Calculated properties

With r²SCAN+rVV10, we obtain for CGaN₃Zn [#9] an enthalpy of formation of -0.29 eV atom⁻¹.

Calculations on Cu₃O₃Sc [#2] with r2SCAN meta-GGA yield a net magnetic moment μ of 0.00 μ_B/atom.